Simulation summary

amorphous In-Ga-O with In:Ga = 1:2, 24 In atoms, sample 7, generated by quenching, no defect introduced by r2SCAN meta-GGA (remark: not checked against measurements; a learned potential made the glass) → mean initial-state In 1s binding-energy shift (of the 9 bonded to 5 O, relative to the mean of all) 0.17 eV, mean initial-state In 1s binding-energy shift (of the 13 bonded to 6 O, relative to the mean of all) -0.16 eV
amorphous 1:1:4 indium-gallium-zinc oxide, 12 In atoms, sample 6, generated by quenching, no defect introduced by r2SCAN meta-GGA (remark: not checked against measurements; a learned potential made the glass) → mean initial-state In 1s binding-energy shift (of the 7 bonded to 5 O, relative to the mean of all) -0.07 eV, mean initial-state In 1s binding-energy shift (of the 4 bonded to 6 O, relative to the mean of all) 0.11 eV